Simulation summary

LDA run on Ti₄TaNb₃ (P4/mmm, No. 123), in the unit cell of Nb₃TaMo₄ finished: calculated band gap = 0.00 eV
HISS+SOC run on WAs (I4₁md, No. 109) finished: calculated band gap = 0.00 eV
HSE06@PBE run on double perovskite WCdBa₂O₆ (Fm3̄m, No. 225), under 3 GPa pressure finished: calculated band gap = 4.80 eV
HISS run on RuV₇ (Im3̄m, No. 229) finished: calculated band gap = 0.00 eV
HISS run on Ag₅ZrLu₄ (P4/mmm, No. 123) finished: calculated band gap = 0.00 eV
HSE06+D3 run on OsN₃O₃Br (P6₃mc, No. 186) finished: calculated band gap = 2.15 eV
TPSSh run on Fe₂As₂N₃Br₃ (P1, No. 1), in the unit cell of Fe₂P₂N₃Br₃ finished: calculated band gap = 1.53 eV
HSEsol run on Ti₇HfO₁₆ (P1, No. 1), uniaxial strain ∥ [001]: +2% finished: calculated band gap = 3.88 eV